First-principles data

DD-r2SCANH run on BaLa2O4 in Cmcm finished: calculated bandgap energy = 4.88 eV
HSE06+D3(BJ) run on ordered TiS1.5Te0.5 in P3m1, at 2 GPa finished: calculated bandgap energy = 0.00 eV
r2SCAN+rVV10 run on CuNbRh2Ti in Ama2 finished: calculated bandgap energy = 0.00 eV
HSE12 run on Ge2Bi2Se5 in Cm finished: calculated bandgap energy = 0.77 eV
DFT (LDA) run on Ag3CuSe2 in R-3m finished: calculated bandgap energy = 1.05 eV
DFT (r2SCAN) run on FLi3S3Te in R3m finished: calculated bandgap energy = 2.65 eV
rev-vdW-DF2 run on CuTaTe5 in Cmcm finished: calculated bandgap energy = 0.00 eV
PBEsol+SOC run on ordered Ca0.5Sr0.5TiO3 in I-42m, at 4 GPa finished: calculated bandgap energy = 2.25 eV
DFT (r2SCAN) run on NiSi2Ta in Cmcm finished: calculated bandgap energy = 0.00 eV
DFT-PBEsol run on Ge4MnNi3Y2 in P-4m2, -0.8% biaxial strain in the (001) plane finished: calculated bandgap energy = 0.00 eV
HSE12 run on Ga3Nb4 in P6/mmm finished: calculated bandgap energy = 0.00 eV
DFT (LDA) run on ordered InMo0.5W0.5N3 in R3 finished: calculated bandgap energy = 1.32 eV
HISS+SOC run on LuGaSn2 in P4/nmm finished: calculated bandgap energy = 0.00 eV
hybrid DFT (HSE06) run on aluminum monoselenide (AlSe) in I4/mmm, on the lattice of InSe finished: calculated bandgap energy = 0.70 eV
sX-LDA run on Ga2MgTe4 in Ama2 finished: calculated bandgap energy = 0.63 eV
HLE17 run on GeSnTe2 in P4/mmm, +4.5% shear strain between [001] and [110] finished: calculated bandgap energy = 0.00 eV
HSE06+D3 run on C6H11NO2 in Pna2_1, at 4 GPa (remark: doubtful: the cell isn't fully relaxed) finished: calculated bandgap energy = 6.47 eV
HSE03 run on Al2Ir2MnRhZr2 in P-4m2 finished: calculated bandgap energy = 0.00 eV
HSEsol+SOC run on C4H10NO5Re in Pca21, at 1 GPa finished: calculated bandgap energy = 5.21 eV
HSE06+D3 run on selenium(IV) oxide (SeO2) in Pmc2_1, +2% biaxial strain in the (010) plane, other dimensions held finished: calculated bandgap energy = 4.99 eV
CAM-B3LYP run on ordered In0.375Ga0.5Al0.125As in Pm, -1% biaxial strain in the (010) plane finished: calculated bandgap energy = 3.12 eV
DD-RSH-CAM run on CFN in I4mm, at 4 GPa finished: calculated bandgap energy = 10.94 eV
optPBE-vdW run on Fe5PdPt2 in Imm2 finished: calculated bandgap energy = 0.00 eV
TM run on Fe9PdPt2 in P4/mmm, -1.5% uniaxial strain along [001], other dimensions held finished: calculated bandgap energy = 0.00 eV
DFT (r2SCAN) run on Hf2ZrTiO8 in C2/m finished: calculated bandgap energy = 2.95 eV
DFT (r2SCAN) run on Zr3Ge4 in Cmcm, +1% biaxial strain in the (100) plane finished: calculated bandgap energy = 0.00 eV
TM run on carbon ditelluride (CTe2) in Cmce, at 0.5 GPa finished: calculated bandgap energy = 0.40 eV
HSEsol run on CuFOSr in P4/nmm finished: calculated bandgap energy = 1.59 eV
DD-r2SCANH run on Br6CdSi in R-3 finished: calculated bandgap energy = 2.68 eV
GW (G0W0@r2SCAN) run on γ-lead tetragermanate, +3.6% uniaxial strain along [100] (remark: doubtful: the k-points may have missed a band edge, or a crossing of bands) finished: calculated bandgap energy = 5.46 eV
hybrid DFT (HSE06) run on B2CoGaO6 in R-3, spins alternating (0001) planes finished: calculated bandgap energy = 4.27 eV
hybrid DFT (HSE06) run on Mo2CoAl3 in R-3m finished: calculated bandgap energy = 0.00 eV